DFT results

compound; case; functional; remark; result
monoclinic hafnium oxide; (Hᵢ + Mg(Hf)) complex, μ_tot(q = -2) = 1 μB, μ_tot(q = -3) = 0 μB, q = -2 in a metastable atomic configuration; HSE; "one charge is never the lowest (negative U); the pair isn't bound at some charges; from an extrapolated curve; such values missed their lab check"; Franck–Condon energy EFC in final charge state -3, from the ground-state geometry of initial charge state -2 3.18 eV
α-cristobalite SiO2(101) with 4.9 single silanols per nm²; "O atom (in C12H21O5Ti; bonded to O and C; one of 2 alike) of the adsorbed product of the step O-Ti(C5Me5)(OMe)2* + O3 → O-Ti(OMe)2(C5Me5O3)* (earlier: Ti(C5Me5)(OMe)3 binds at O-H and loses OMe as MeOH), coverage 0.61 per nm²"; r2SCAN on r2SCAN+rVV10 geometries; "the product may have lower forms; less sure, as electrons probably drifted into a level that the hole pulls down"; "final-state partial charge on O from Bader analysis, including the charge of the core hole -0.29 e; gain in QTAIM electron population of the adsorbate due to the core hole (exaggerates the charge transfer) 0.09"
clean α-Al₂O₃(0001) surface; "surface O atom (bonded to 3 Al, and to C of the adsorbate; level with the adsorbate-free surface's top heavy atom) beside intact adsorbed HCHO, adsorbed at a surface density of 0.73 × 10¹⁴ per cm²"; HSE06 ΔSCF on r2SCAN+rVV10 geometries; -; "O 1s core ionization energy (relative to the vacuum level of the surface with no adsorbate, calibrated using one experimental peak) 536.90 eV; O 1s binding energy shift relative to the substrate peak 1.66 eV"
H₂O* → OH* + H* step on the (0001) facet of Ru precovered with 0.6 p-cymene per nm²; 1.59 nm² cell, cymene: p-cymene; rev-vdW-DF2; this method missed its lab check on clean surfaces' barriers; "energy barrier for the surface reaction from the adsorbed initial state 0.62 eV; transition-state energy relative to the separately adsorbed products 1.09 eV"
encounter complex in the gas-phase protolytic reaction of IrF₆ with PH₃ yielding Ir(PH₂)F₅ and HF; quartet state; ωB97X-D3(BJ); -; "entropy difference ΔS vs. free reactants (298 K, 1 bar) -117.8 J/(mol K); internuclear distance R(F–P) of the additional bond between the two reactant fragments 2.23 angstrom; F-P Mayer bond order (extra bond between the reactants) 0.27; sum of Hirshfeld charges on the atoms of the first reactant -0.44 e; total spin population on the atoms of the first reactant 2.24"